First-principles data

Crystal, Space group, System, Functional, Result, experiment
SiTe, P-3m1, -, HSE, calculated E_g 0.0 eV, "SiTe (amorphous): optical gap = 1.24 eV (mobility edge to mobility edge transition, pump-probe reflectivity)"
Ti5ZnSb2, I4/mcm, "(110) surface, sites: 1", "RPA, on RPBE's structures", RPA adsorption energy of CO -3.26 eV, -